First-principles data

With PET-OMat-S (machine-learned potential), we obtain for N substituting for C in Ti2RhC (R-3m) (1 in 7) a substitution energy of -2.01 eV.
Calculations on an Ir-for-Ta substitution (Ir(Ta)) in monoclinic indium tantalate (1 in every 4 substituted) with r2SCAN yield a substitution energy of 9.10 eV.
Calculations on an Ag-for-Zn substitution (Ag(Zn)) (site 2 of 2) in Zn2HgCdTe4 (No. 160) (1 in every 8 substituted) with r2SCAN yield a substitution energy of 1.21 eV.
With SevenNet-0 (machine-learned potential), we obtain for a Bi-for-Ti substitution (Bi(Ti)) in A15 PtTi3 (1 in every 24 substituted) a substitution energy of 1.01 eV.